Computed values

crystal & system & functional & remark & result \\
\hline
Si–Si bond oxidation in SiF3-SiH2SiH3 (Si cluster model) by aqueous HO2⁻ & extra explicit H2O: 3, etchant: 1 mol/L, path: alternative to lowest found, mechanism: multistep oxidation & ωB97M-V/C-PCM//B3LYP-D4 & this method missed its lab check; rough, as a constrained structure stands in for a saddle & Gibbs energy barrier at 25 °C (largest rise from the reactants or any minimum reached first) 44.2 kJ/mol \\
aqueous-phase reaction of H2O2 with the scandium silicate model cluster Sc(OH)2(H2O)–OSi(OH)3 that breaks the Sc–O bond but preserves the O–O bond & 3 addl. explicit H2O, 1 M etchant, alt. path (not lowest found), ligand association at the metal first & ωB97M-V/C-PCM//B3LYP-D4 & this method missed its lab check; rough, as a constrained structure stands in for a saddle; the metal has fewer neighbors than in many solids, so may react far more easily than its film; the metal may hold too few waters; ωB97M-V's barriers on metals are below measured ones; forms with a further bridge, which can be much lower, were left out & Gibbs energy barrier at 25 °C (largest rise from the reactants or any minimum reached first) 61.8 kJ/mol \\
wet-etch step in which H3PO4 in water breaks the Sn-O bond of the SnO2 cluster model Sn(OH)3-OSn(OH)3 & 2 addl. explicit H2O, 1 M etchant, alt. path (not lowest found), ligand association at the metal first & r2SCAN-D4/SMD//B3LYP-D4 & this method missed its lab check; the metal has fewer neighbors than in many solids, so may react far more easily than its film; the metal may hold too few waters; ωB97M-V's barriers on metals are below measured ones; forms with a further bridge, which can be much lower, were left out & Gibbs energy barrier at 25 °C (largest rise from the reactants or any minimum reached first) 58.6 kJ/mol \\
aqueous AlCl2(H2O)-NHAl(OH)2(H2O) + OH⁻ reaction (Al–N cleavage, AlN cluster model) & with 3 extra water molecules treated explicitly, 1 mol L⁻¹ etchant, via hydrolysis & ωB97M-V/C-PCM//B3LYP-D4 & this method missed its lab check; the metal has fewer neighbors than in many solids, so may react far more easily than its film; the metal may hold too few waters; ωB97M-V's barriers on metals are below measured ones; forms with a further bridge, which can be much lower, were left out & Gibbs energy barrier at 25 °C (largest rise from the reactants or any minimum reached first) 29.6 kJ/mol; log10 of the Eyring rate per bond in s⁻¹ (25 °C, 1 mol/L of etchant) 7.6 \\
the aqueous oxidation of the Si-H bond of SiH(SiH3)(OH)-H (a cluster model of silicon) by HO2⁻ & 3 further explicit waters, etchant at 1 mol/L, multistep oxidation & LC-ωPBE-D3(BJ)/SMD//B3LYP-D4 & this method missed its lab check & Gibbs energy barrier at 25 °C (largest rise from the reactants or any minimum reached first) 83.2 kJ/mol; log10 of the Eyring rate per bond in s⁻¹ (25 °C, 1 mol/L of etchant) -1.8 \\
the aqueous cleavage of the Si-Si bond of Si(SiH3)(OH)2-SiH3 (a cluster model of silicon) by HF2⁻ & 2 further explicit waters, etchant at 1 mol/L, associative path & DLPNO-CCSD(T)/CBS//B3LYP-D4 plus ωB97M-V/SMD solvation & this method missed its lab check & Gibbs energy barrier at 25 °C (largest rise from the reactants or any minimum reached first) 59.4 kJ/mol; log10 of the Eyring rate per bond in s⁻¹ (25 °C, 1 mol/L of etchant) 2.4 \\
the aqueous cleavage of the Si-H bond of Si(SiH3)2F-H (a cluster model of silicon) by OH⁻ with N(CH3)4⁺ & 3 further explicit waters, etchant at 1 mol/L, its parts already together, associative path & ωB97M-V/C-PCM//B3LYP-D4 & this method missed its lab check & Gibbs energy barrier at 25 °C (largest rise from the reactants or any minimum reached first) 43.4 kJ/mol; log10 of the Eyring rate per bond in s⁻¹ (25 °C, 1 mol/L of preassociated etchant) 5.2 \\
the aqueous cleavage of the Si-N bond of Si(CH2SiH3)(OH)2-NHSiH3 (a cluster model of SiCN) by water (helped by NH3) & 3 further explicit waters, etchant at 1 mol/L, associative path & r2SCAN-D4/SMD//B3LYP-D4 & this method missed its lab check; ωB97M-V's Si-N barriers are far below those from measured etch rates & Gibbs energy barrier at 25 °C (largest rise from the reactants or any minimum reached first) 60.1 kJ/mol; log10 of the Eyring rate per bond in s⁻¹ (25 °C, 1 mol/L of etchant) 2.3 \\
Si-O acid hydrolysis of Si(OH)3-OH by H3O⁺(aq) & no added explicit water, 1 mol L⁻¹ etchant, associative reaction path & ωB97M-V/C-PCM//B3LYP-D4 & this method missed its lab check; with so few waters the barrier may be far off & Gibbs energy barrier at 25 °C (largest rise from the reactants or any minimum reached first) 39.1 kJ/mol; log10 of the Eyring rate per bond in s⁻¹ (25 °C, 1 mol/L of etchant) 5.9 \\
Si(OH)2F-CH3 + H2O2 reaction in water (Si–C bond oxidation, low-k OSG cluster model) & extra explicit H2O: 3, etchant: 1 mol/L, path: alternative to lowest found, mechanism: multistep oxidation & LC-ωPBE-D3(BJ)/SMD//B3LYP-D4 & this method missed its lab check & Gibbs energy barrier at 25 °C (largest rise from the reactants or any minimum reached first) 187.1 kJ/mol \\
aqueous oxidation of the Si-H bond of SiH2(NH2)-H (a cluster model of hydrogen-rich nitride or polysilazane) by peracetic acid & multistep oxidation in 1 M etchant with 3 extra explicit solvent waters & DLPNO-CCSD(T)/CBS//B3LYP-D4 plus ωB97M-V/SMD solvation & this method missed its lab check; probably overstates the barrier, as another protonated group would leave first & Gibbs energy barrier at 25 °C (largest rise from the reactants or any minimum reached first) 57.7 kJ/mol; log10 of the Eyring rate per bond in s⁻¹ (25 °C, 1 mol/L of etchant) 2.7 \\
the aqueous cleavage of the Ge-Ge bond of GeH(GeH3)2-GeH3 (a cluster model of germanium) by F⁻ with NH4⁺ & 3 further explicit waters, etchant at 1 mol/L, its parts already together, an alternative to the lowest path found, direct path with no adduct & LC-ωPBE-D3(BJ)/SMD//B3LYP-D4 & this method missed its lab check; a structure keeps a stray imaginary mode; ωB97M-V's barriers for Ge and SiGe are far above those from measured etch rates & Gibbs energy barrier at 25 °C (largest rise from the reactants or any minimum reached first) 173.9 kJ/mol \\